crystal	symmetry	theory	alloy formation enthalpy from the P-3m1 parent compounds SrZn2Sb2 and SrZn2As2 [meV/atom]
As4 Sb2 Sr3 Zn6	#12	PW91	10.79
As5 Sb1 Sr3 Zn6	#157	PW91	8.557